DFT results

formula, symmetry, theory, ΔH_f [eV/atom]
monoclinic TiNb2N3, #8, BEEF-vdW, -1.17
Ti2RhN, R-3m, r2SCAN+SOC, -1.30
hexagonal BaAuCu, #187, HSE06 hybrid DFT, -0.45
rhombohedral MgLa2VO6, #148, r2SCAN+D3(BJ), -3.39
monoclinic Ca6STeSe4, #12, r2SCAN meta-GGA, -2.26
Li2ZnSnS4, I-42m, vdW-DF-C09, -1.02
tetragonal CsKMgSe2, #119, DFT-LDA, -1.12
orthorhombic Ti2Co3Al, #65, r2SCAN meta-GGA, -0.51